First-principles data

Compound & Symmetry & Method & Cell volume per atom [A^3/atom] \\
\hline
tetragonal WUN4 & P4/mmm, #123 & OFR2 & 10.9 \\
cubic GaNa2KH6 & Fm-3m, #225 & r²SCAN & 14.2 \\